DFT results

In-Zn-O in the amorphous phase (In:Zn at. ratio 1:3), O atom (bonded to 1 In and 3 Zn; 2.59 Å from the defect) at an O vacancy with one H 3.9 Å away (charge -1; as H on metal; the missing O was bonded to 1 In and 3 Zn; the metals nearest to the vacant site are Zn at 1.5 Å, Zn at 1.7 Å, Zn at 1.8 Å, Zn at 2.6 Å and Zn at 2.9 Å)
functional: LAK on r2SCAN geometries
remark: such values missed their lab check; a learned potential made the glass; metals trap two of the electrons, and in HSE06 such forms are almost never as stable as charge +1
oxygen-17 quadrupolar coupling C_Q: -2.19 MHz

monoclinic gallium oxide, defect pair of an oxygen interstitial and a silicon atom occupying a gallium lattice site (O_i–Si_Ga), charge +1, at a 4-fold site of Ga and a 3-fold site of O, Cs symmetry, local vibrational mode: the 5th highest of 5, mainly a stretch of Si-O
functional: r2SCAN meta-GGA
remark: its lab check passed, but had no case like this; may lie within the host's longitudinal optical band
²⁸Si→³⁰Si isotope shift of the harmonic frequency for the defect's Si atom: -1.2 cm-1
Δω_harm (¹⁶O → ¹⁸O at the defect O): -13.0 cm-1

gallium nitride (GaN), defect pair of a phosphorus atom occupying a nitrogen lattice site and a phosphorus atom occupying a nitrogen lattice site (PN–PN), charge 0, Cs symmetry, local vibrational mode: the highest of 4, mainly a stretch of Ga-P, in a phonon gap
functional: r2SCAN meta-GGA
inclination to the c axis of the motion of the phosphorus atom in the defect: 63 °

heavily doped ZnTe (F-43m) with 3.12% substitution of Zn by Na ([Na] = 5.6×10²⁰ cm⁻³), periodic array of neutral dopants, at the undoped r2SCAN+rVV10 lattice
functional: r2SCAN meta-GGA
remark: not checked against measurements
average linear lattice strain if the cell were allowed to relax: 0.273 %
relative change in lattice parameter per unit dopant concentration: 4.91 Å³
computed change in Eg due only to the lattice strain from the dopants: -0.042 eV

oxidation of the Ge–Si bond in Ge(OH)3-SiH3 (a cluster model of SiGe) by aqueous H2O2 in the presence of HF, 3 further explicit waters, etchant at 1 mol/L, its parts already together, multistep oxidation
functional: ωB97M-V/SMD//B3LYP-D4
remark: this method missed its lab check
free energy of the product complex with respect to the isolated reactants at 25 °C: -430.8 kJ mol⁻¹

unsupported MgO(100) film (NaCl structure, Fm-3m, 7 cation layers), 3×3 cell, bare, doped with 1 Be for Mg per 79 Å² cell, dopants in the outermost cation layer
functional: r2SCAN+rVV10
remark: not checked against measurements
dopant-induced mean bond-vector change of cation layer 7 (layers counted from the face near the dopants): 0.00 Å

(0001) surface of β-Si3N4 bearing 6.0 NH2 and 6.0 NH per square nanometer, band of the Si-N stretch of NH2 bonded to Si (2 modes per cell) at the reacting site after the step N-H* + Mo(NtBu)2(NMe2)2 → N-Mo(NtBu)2(NMe2)* + HNMe2, 1.5 nm² cell
functional: r2SCAN+rVV10
remark: not checked against measurements; the product may have lower forms
IR intensity per cell with the field normal to the surface: 0.0 km/mol

product complex of the gas-phase protolysis MoH2(EtCp)2 + N2H4 → MoH2(NH2NH)(EtCp) + EtCpH, singlet; EtCpH: 1-ethylcyclopentadiene
functional: PW6B95-D3(BJ)//ωB97X-D3(BJ)
remark: not checked against measurements
ΔH(298 K) relative to separated reactants: 94.0 kJ mol⁻¹

alpha-quartz SiO2 [P3221], Zr on Si's site next to interstitial Li, charge 0, spin 1/2, about C2 symmetry, nucleus: O with 2 Si at 1.61 Å, 3.39 Å from the atom with the most spin, mean of 2 alike
functional: r2SCAN on HSE06 geometries
remark: in a test radical the isotropic part was over 25% off the all-electron value
a_iso(¹⁷O): -23.9 MHz
axial component of the ¹⁷O hyperfine tensor, (A∥ − A_iso)/2: -1.19 MHz

reaction Zr(MeCp)(CH3)* → Zr(MeCp)* + CH3* on Si-terminated ZrSi2(021) (axes c < a < b)
functional: harmonic transition-state theory on RPBE//rev-vdW-DF2
log₁₀ of the forward rate constant kf (s⁻¹) at 200 °C: 11.9
log₁₀ of the forward rate constant kf (s⁻¹) at 300 °C: 12.1
log₁₀ of the forward rate constant kf (s⁻¹) at 400 °C: 12.3
log₁₀(k_−1/s⁻¹), reverse step, per site with θ = 1 for each reacting adsorbate, T = 300 °C: 1.0

interstitial H close to the interfaces between SiO2 and both polar basal faces of 4H-SiC (model 3), 4.7 Å into the 4H-SiC from interface 2, the C face, (000-1), of 4H-SiC against SiO2, bonded to 1 C at charge +1, bonded to 3 Si at charge -1
functional: r2SCAN meta-GGA
remark: one site in one model; a metastable level in HSE06; the same calculation in HSE06 missed its lab check
trap energy ET − EV for the +1/0 transition, with EV of 4H-SiC: 1.92 eV
trap energy ET − EV for the 0/-1 transition, with EV of 4H-SiC: 0.93 eV

nickel monoaluminide (NiAl) [Pm-3m], in tension along [210], other stresses relaxed
functional: r2SCAN meta-GGA
σ_true (tension, ε = 15%): 12.9 GPa
σ_true (tension, ε = 17.5%): 14.4 GPa
σ_true (tension, ε = 20%): 15.5 GPa
σ_true (tension, ε = 22.5%): 17.7 GPa
σ_true (tension, ε = 25%): 19.5 GPa
σ_true (tension, ε = 27.5%): 21.6 GPa

one zirconium atom incorporated on the aluminum sublattice in the outermost plane of the aluminum-terminated (110) face of Al3Ti
functional: BEEF-vdW on rescaled rev-vdW-DF2 geometries
remark: the same calculation in rev-vdW-DF2 missed its lab check on pure metals
substitution energy of Zr for Al relative to bulk Zr and bulk Al: 1.02 eV
E_seg (vs. equivalent site 5.4 Å deep, negative when this site is preferred): -0.23 eV

silicon carbide (SiC) [F-43m], interstitial C at the core of the 90° Shockley partial dislocation with Si core atoms, Burgers vector 1/6⟨112⟩, line along ⟨110⟩, glide plane (111), core structure: glide set, with the double-period reconstruction, one defect per 12.3 Å of line
functional: r2SCAN meta-GGA
remark: not checked against measurements
ε(+1/0) − E_VBM,bulk at the core: 1.09 eV
ε(0/-1) − E_VBM,bulk at the core: 1.54 eV
charge transition level ε(+2/+1) in the bulk, relative to the VBM: 0.69 eV
charge transition level ε(+1/0) in the bulk, relative to the VBM: 1.31 eV

cubic yttrium oxide [Ia-3], defect pair of a zirconium atom occupying an yttrium lattice site and a zirconium atom occupying an yttrium lattice site (ZrY–ZrY), charge -1, spin 1/2, on the Y site with 6 O at a mean 2.28 Å and the Y site with 6 O at a mean 2.28 Å, about C1 symmetry, nucleus: Y with 6 O at 2.25 to 2.36 Å, 3.76 Å from the atom with the most spin
functional: DD-PBE0 on HSE06 geometries
remark: hardly checked against measurements for such a metal; the isotropic part lacks core polarization
A_iso(⁸⁹Y): -2.69 MHz
A_dip(⁸⁹Y) (A∥ = A_iso + 2A_dip): -1.39 MHz

amorphous Ga-Zn oxide (Ga:Zn = 1:2), Zn atom (bonded to 4 O; 3.50 Å from the defect) at an O vacancy (charge +2; the missing O was bonded to 1 Ga and 2 Zn; nearest metals Zn at 2.4 Å, Ga at 2.4 Å, Zn at 3.0 Å, Zn at 3.2 Å and Zn at 3.5 Å)
functional: HSE06 on r2SCAN geometries
remark: such values missed their lab check; a learned potential made the glass; the sign means little, as η is near 1
C_Q (e²qQ/h) of ⁶⁷Zn: 32.1 MHz

Ge dangling bond back-bonded to three Ge atoms near the HfO2/Ge(001) interface, 0.7 Å into the Ge from interface 2, the lower (001) face of Ge against HfO2, total charge 0, reaction: Ge• + H2 → Ge-H + H
functional: HISS
remark: one path at one site in one model; an end point may not be fully relaxed; may include a change elsewhere in the stack; not checked against measurements
reaction energy ΔEr with non-interacting reactants and non-interacting products: 1.32 eV

amorphous In-Ga-Zn oxide (In:Ga:Zn = 1:4:1), O atom (neighbours Ga at 1.88 Å (which has 4 O), Ga at 1.95 Å (5 O), Ga at 1.95 Å (4 O); 3.85 Å from the defect) at an O vacancy (charge 0; the missing O was bonded to 2 Ga and 1 Zn; nearest metals Ga at 1.5 Å, Ga at 1.6 Å, Zn at 2.7 Å, Ga at 3.0 Å and Ga at 3.5 Å), 1 eV broadening, energy scale calibrated to ZnO's measured peak
functional: r2SCAN with half a core hole
remark: not checked against measurements; a learned potential made the glass
O K-edge peak absorption cross section (single peak): 1.41 Mb

trinickel aluminide (Ni3Al) [Pm-3m], randomly distributed Ni vacancies, 5.8 per 100 lattice sites, or 8% of the Ni sites, begun with parallel moments
functional: DFT (PBEsol)
rms displacement u_rms of atoms from their lattice sites: 0.05 Å
maximum principal strain across cells, referenced to the volume-matched perfect crystal, with an uncertainty of up to 2 percentage points: 0.8 %

monoclinic zirconia, defect pair of a silicon atom occupying a zirconium lattice site and a carbon atom occupying an oxygen lattice site (SiZr–CO), charge +1, spin 1/2, on the O site with 4 Zr at a mean 2.21 Å, about C1 symmetry, nucleus: Zr with 7 O at 2.02 to 2.41 Å, 3.39 Å from the atom with the most spin
functional: PBEsol on HSE06 geometries
remark: this charge is never the stable one; the isotropic part is numerically unsure by about 3 MHz; the isotropic part lacks core polarization
isotropic component of the ⁹¹Zr hyperfine tensor: -6.92 MHz

rhombohedral lanthanum aluminate [R-3c], defect pair of a fluorine atom occupying an oxygen lattice site and a calcium atom occupying a lanthanum lattice site (FO–CaLa), in its lowest form at each charge
functional: HSEsol
remark: rough, as the host's stress is far from linear; depends on the cell's size; not checked against measurements
defect relaxation volume for q = 0: -1.6 Å³
slope of the defect formation energy versus biaxial strain in the (001) plane (tensile positive) for charge state 0: 223 meV/%
minimum ∂E_form/∂ε over orientations, uniaxial tension along [100] with lateral relaxation, charge state 0: 39 meV/%
maximum ∂E_form/∂ε over orientations, uniaxial tension along [100] with lateral relaxation, charge state 0: 45 meV/%

In on Ti's site in amorphous Ti47N33O20, mean over sites
functional: r2SCAN meta-GGA
remark: not checked against measurements; a learned potential made the glass
substitutional formation energy referenced to bulk In and bulk Ti: 5.21 eV

hafnium silicate (HfSiO4) [I4_1/amd], palladium interstitial defect (Pd_i)
functional: HSE06 hybrid DFT
remark: a lower state may be missing; a further charge may be stable; the carriers may be the host's own; a charge may not be stable; this method missed its lab check
lowest thermodynamically stable charge state: -4 e

diamond-cubic Ge [Fd-3m], Bi on Ge's site next to S on Ge's site, at the measured lattice, charge +1, C3v symmetry, atom: the defect's S, with 3 Ge as neighbours
functional: RPBE
largest wavenumber from the one-atom partial Hessian (rest of the 64-site supercell frozen, one k-point): 257 cm-1

an O vacancy near the interface of Hf0.5Zr0.5O2/SiO2 on Si(001), 0.9 Å into the amorphous SiO2 from interface 2, the first interface of SiO2 with Hf0.5Zr0.5O2, at a site bonded to 1 Si + 1 Zr
functional: TASK
remark: one site in one model; one charge is only metastable; the same calculation in HSE06 missed its lab check
(+1/0) charge transition level above the Si VBM: -0.18 eV

cluster of 5 Fe atoms on pristine, unpassivated wurtzite ZnO(10-10), unreacted with the surface
functional: r2SCAN+rVV10
remark: this method missed its lab check
energy of the non-flat (heaped or upright) geometry referenced to the flat-lying geometry: 0.35 eV

decomposition of surface-bound RuCl4 to surface-bound RuCl3 and Cl on Ru(0001) with 15.7 coadsorbed Zn atoms per nm², 1.02 nm² cell
functional: optB88-vdW//rev-vdW-DF2
remark: the same calculation in rev-vdW-DF2 missed its lab check on clean surfaces' barriers
activation barrier relative to the adsorbed reactant: 0.62 eV
Ea,app (from the gas-phase reactant): -3.21 eV
TS energy shift, covered minus clean surface, gas-referenced: 2.56 eV

dangling bond on an As atom bonded to two Ga and one As, near the interface of Al2O3 deposited on the As-terminated GaAs(001) surface, 1.6 Å into the GaAs from interface 2, the lower As-terminated (001) face of GaAs against Al2O3, total charge 0, reaction: among the atoms of As-H + HF, a step that breaks As-H, As-H, Ga-As and Al-F and forms As-As, As-H, Ga-H, Al-F, O-Al and Al-F
functional: r2SCAN+rVV10
remark: one path at one site in one model; an end point may not be fully relaxed; not checked against measurements
ΔE of the final state (reference: passivated site alone at q = 0 and free HF): -1.44 eV

a single Al adatom on Ir(110)
functional: transition-state theory on RPBE with PBEsol's prefactor
remark: the same calculation in r2SCAN+rVV10 missed its lab check on barriers; the prefactor is assumed, and may be tenfold off
exchange rate per path with a surface atom at 25 °C: 0.017 s⁻¹
exchange rate per path with a surface atom at 100 °C: 12 s⁻¹
exchange rate per path with a surface atom at 250 °C: 22000 s⁻¹
exchange rate per path with a surface atom at 400 °C: 1.4e+06 s⁻¹

gaseous AsCl2(hmds)⁺, doublet, cation of: (bis(trimethylsilyl)amino)dichloroarsine
functional: ωB97X-D3(BJ)
zero point energy (ZPE): 6.359 eV

amorphous Si2N2O with 1.7 NH2, 3.4 OH and 3.4 NH per nm², etch step (*NH)2(*O)SiF + HF(g) → (*NH)(*O)SiF2 + *NH2 (HF breaking the Si-N back bond, with a neighbouring group of the surface as the proton's relay), at a site where one Si atom starts bonded to F at 1.59, O at 1.64, N at 1.69, N at 1.71 Å, 1.18 nm² cell
functional: r2SCAN+rVV10
remark: its edge-sharing tetrahedra may be unusually reactive; one patch of a glass that a learned potential made; one site of one small amorphous model; the surface is metastable, as it has a lower form
zero-point correction to ΔEr, infinitely separated reactants to product: 0.11 eV

aqueous-phase reaction in which peroxyacetic acid oxidizes the Si–H bond of the silicon model cluster SiH(SiH3)(OH)–H, 3 further explicit waters, etchant at 1 mol/L, multistep oxidation
functional: ωB97M-V/SMD//B3LYP-D4
remark: this method missed its lab check
electronic energy of the pre-reaction complex with respect to the separated reactants: -36.9 kJ mol⁻¹
Eel(TS1) − Eel(separated reactants) for Si–O bond formation with 2 H transfers: 16.6 kJ mol⁻¹
electronic energy of INT1 (adduct) relative to the isolated reactants: 9.5 kJ mol⁻¹
electronic energy of the transition state involving 2 hydrogen transfers (TS2) referenced to the infinitely separated reactants: 17.6 kJ mol⁻¹
INT2 (adduct) electronic energy relative to infinitely separated reactants: -24.6 kJ mol⁻¹
electronic energy of the third transition state relative to the separated reactants (H-O forms, Si-H breaks, O-O breaks and 3 H transfers): 46.0 kJ/mol